When GeSi₂N₄ [P2₁/m] (-2% biaxial strain in the (001) plane) is calculated with PBE0@PBE, the calculated smallest valence-to-conduction band gap at the same k-point is 6.044 eV.
When CaCu5-type lanthanum pentanickel (+0.8% biaxial strain in the (0001) plane) is calculated with WC, the magnetic moment is 0.2 μB/atom.
We ran PET-OMat-S (machine-learned potential) on R8 tin [R3̄] and found that its relative energy (diamond lattice taken as zero) is 51.65 meV per atom.
When intermetallic BaPb [Cmcm] is calculated with GGA-PBEsol, the mean atomic volume is 40 Å^3/atom.